{"formula": "VRuPt2", "sg": "P4/mmm, no. 123", "xc": "r²SCAN", "N(EF) including spin-orbit coupling [per eV per atom]": 0.69, "cohesive energy Ec including the spin-orbit interaction [eV/atom]": 5.69}